Calculated properties

## Zn16Ga8AsO16N7 in No. 6
HSE06 with spin-orbit coupling results
HSE06+SOC band gap: 1.72 eV
valence-band-edge spin splitting calculated with HSE06: 0.000 meV
linear-in-k spin-splitting parameter of the valence band edge from HSE06: 0.04 eV Å
relative weight of the Rashba component in the HSE06 valence-band-edge spin texture: 0.00 %
CBM spin splitting (HSE06): 0.000 meV
CBM k-linear spin-splitting strength (HSE06+SOC): 0.00 eV Å

## Ba4Au7GaF32 in P1
r²SCAN results
shear modulus μ: 10 GPa
E: 26 GPa

## Bi4ZrSi5O18 in No. 6
r²SCAN results
average volume per atom: 14 Å³/atom

## Li2TaNbO6 in R3, interstitial Be
the study of a defect in HSE06 (with r2SCAN's lattice and size correction) results
deepest defect level from the nearest band edge (HSE06): 0.69 eV

## Ta2Ir (100) surface in No. 136
r²SCAN results
E_surf: 3.0 J/m2

## VCoGe in No. 62
r²SCAN results
calculated Eg: 0.0 eV

## pyrite-type RuTe2 (100) surface
r2SCAN+rVV10 results
E_surf: 1.1 J/m2

## Sc2VO5 in No. 1
r2SCAN+U results
shear modulus μ: 77 GPa
E: 202 GPa